Computed values

LAK + Boltzmann transport with a constant mean free path gives LiSr2Ge3 (space group Fddd) (relaxed using the r2SCAN functional, a the shortest axis and c the longest) (remark: not checked against measurements; its Fermi surface is small, so slight doping could change this greatly) a transverse orbital magnetoresistance Δρ/ρ (averaged over three axes, with field times mean free path at 100 T nm) of 3.5 %, a transverse orbital magnetoresistance Δρ/ρ (averaged over three axes, with field times mean free path at 1000 T nm) of 130 %, a longitudinal orbital magnetoresistance Δρ/ρ (averaged over three axes, with field times mean free path at 100 T nm) of 1.4 % and a longitudinal orbital magnetoresistance Δρ/ρ (averaged over three axes, with field times mean free path at 1000 T nm) of 15 %.